{"formula": "InGaZnO₄ in the amorphous state", "case": "O atom (bonded to 1 In, 1 Ga and 3 Zn; 3.32 Å from the defect) at an O vacancy holding one H (charge -1; as H on metal; the missing O was bonded to 1 Ga and 3 Zn; nearest metals Zn at 1.8 Å, Zn at 1.9 Å, Zn at 2.0 Å, Ga at 3.0 Å and In at 3.3 Å)", "xc": "r2SCAN", "remark": "not checked against measurements; a learned potential made the glass; it may ionize in a larger cell; metals trap two of the electrons, and in HSE06 such forms are almost never as stable as charge +1; without the cell's charged background, about 0.2 eV higher per unit of positive charge; with the core hole its sign may differ", "initial-state O 1s binding-energy shift (relative to its element's mean in the defect-free film) [eV]": -0.20, "initial-state O 1s binding-energy shift (relative to the same atom without the defect) [eV]": -0.42}